Calculated properties

Cd₂Sn₂As₂BiSb in C2
functional: BEEF-vdW
remark: doubtful: it includes the strain energy of another functional's geometry
ΔE_mix vs. I212121 CdSnAsSb and I212121 CdSnAsBi: 0.959 meV atom⁻¹